DFT results

Crystal; Space group; Method; Result
tetragonal Bi2O2Te; No. 139; GGA-PBE; atomic volume 20.9 Å³ per atom
monoclinic Ba2Sr2Sn3Si5; No. 8; MACE-MPA-0 (machine-learned potential); formation energy -0.37 eV/atom
cubic PdSe2; No. 205; LDA; electronic density of states near the Fermi level (within about 0.4 eV) 0.556 states/eV per atom
trigonal W2NbCN2; No. 156; PET-OMAD-S (machine-learned potential); atomic volume 10.4 Å³ per atom